With DFT-PBEsol, we obtain for rhombohedral ordered Cd₀.₂Hg₀.₈S (R3m, rhombohedral) (biaxially strained by -0.8% in the (0001) plane) a cell length a of 4.117 Å, a lattice parameter c of 51.13 Å, a density ρ of 7.137 g/cc, an average distance from each atom to its closest neighbor of 2.530 Å, a shortest bond length from S to its first coordination sphere of 2.520 Å and a longest center-to-vertex distance in the S coordination polyhedron of 2.538 Å.

Calculations on trigonal MgZn₅S₄Te₂ (P3m1, trigonal) (biaxially strained by +1.5% in the (0001) plane) with DFT-PBEsol yield a cell length a of 4.029 Å, a lattice parameter c of 19.69 Å, a density ρ of 4.407 g/cc, an average distance from each atom to its closest neighbor of 2.403 Å, a shortest bond length from Te to its first coordination sphere of 2.565 Å and a longest center-to-vertex distance in the Te coordination polyhedron of 2.774 Å.

With DFT-PBEsol, we obtain for PtNi3 (R-3m) a cell length a of 2.599 Å, a lattice parameter c of 24.39 Å, a density ρ of 12.96 g/cc and an average distance from each atom to its closest neighbor of 2.472 Å.

Calculations on orthorhombic RuCS (Pmn2₁, orthorhombic) (biaxially strained by -3.6% in the (100) plane) with DFT-PBE yield a cell length a of 2.942 Å, a unit cell dimension b of 5.245 Å, a lattice parameter c of 4.426 Å, a density ρ of 7.058 g/cc, an average distance from each atom to its closest neighbor of 1.821 Å and a shortest bond length from S to its first coordination sphere of 1.718 Å.